Calculated properties

According to r2SCAN, with independent particles, Fe7Co in P4/mmm has an optical constant k of the film at 365 nm of 2.85 and a film refractive index at 365 nm of 2.97. According to r2SCAN with the gap of HSE06, with independent particles, cubic CaZrF6 in Fm-3m has an optical constant k of the film at 365 nm of 0.00 and a film refractive index at 365 nm of 1.39.